{"compound": "AlAsO3", "space_group": "Pnma", "system": "start: r²SCAN, carriers: holes", "method": "G0W0@r²SCAN", "hole mass by G0W0, in the lightest direction [mₑ]": 1.53, "hole mass by G0W0, in the heaviest direction [mₑ]": 4.78, "assured density-of-states mass of the holes by G0W0 [mₑ]": 5.25, "complexity factor of the holes by G0W0": 3.2, "assured complexity factor of the holes by G0W0": 3.2}